First-principles data

Compound; Case; Method; Remark; Result
gaseous HfEt(NMe2); name: (dimethylamido)(ethyl)hafnium; PBE0-D3(BJ)//ωB97X-D3(BJ); "not checked against measurements; the spin-orbit correction may lower a closed shell slightly too much; more diffuse functions might bind the anion more"; AEA 0.28 eV
gaseous AlH3(thf); name: trihydrido(tetrahydrofuran)aluminium; ωB97M-V//ωB97X-D3(BJ); "not checked against measurements; the ion is at best metastable; a dipole-bound anion wouldn't show in this basis"; adiabatic electron affinity (optimised anion fragmented but still loosely held together) -0.53 eV
gaseous Al(NCO); name: (isocyanato)aluminium; CCSD(T)//ωB97X-D3(BJ); "not checked against measurements; more diffuse functions might bind the anion more"; "AEA 0.26 eV; VDE (anion) 0.34 eV"
gaseous SbH2(vinyl); name: dihydrido(vinyl)antimony; CCSD(T)//ωB97X-D3(BJ); "not checked against measurements; the ion is at best metastable"; "AEA -0.48 eV; VDE (anion) 0.48 eV"
gaseous EtSH; name: ethanethiol; ωB97M-V//ωB97X-D3(BJ); "not checked against measurements; the ion is at best metastable"; "adiabatic electron affinity (optimised anion fragmented but still loosely held together) -0.69 eV; VDE of the anionic complex of weakly interacting fragments 2.45 eV"
gaseous InMe(NH3); name: ammine(methyl)indium; B2GP-PLYP-D3(BJ)//ωB97X-D3(BJ); "not checked against measurements; the ion is at best metastable; a dipole-bound anion wouldn't show in this basis"; adiabatic electron affinity (optimised anion fragmented but still loosely held together) -0.09 eV
gaseous CH3OCFCF2CF3; -; ωB97M-V//ωB97X-D3(BJ); not checked against measurements; AEA 1.63 eV
gaseous SiPhF3; name: trifluoro(phenyl)silane; ωB97M-V//ωB97X-D3(BJ); "not checked against measurements; the ion is at best metastable; a dipole-bound anion wouldn't show in this basis"; AEA -0.04 eV
gaseous SiH3(OPh); name: (phenoxy)silane; r²SCAN-D4//ωB97X-D3(BJ); "not checked against measurements; the ion is at best metastable"; "AEA -0.45 eV; VDE (anion) 1.49 eV"
gaseous YMeCl; name: chloro(methyl)yttrium; ωB97M-V//ωB97X-D3(BJ); not checked against measurements; AEA 1.19 eV
gaseous Si(CH2tBu)Cl3; name: trichloro(neopentyl)silane; B2GP-PLYP-D3(BJ)//ωB97X-D3(BJ); -; AEA 0.26 eV
gaseous SiH2BrI; name: bromoiodosilane; r²SCAN-D4//ωB97X-D3(BJ); not checked against measurements; "AEA 1.13 eV; VDE (anion) 2.62 eV"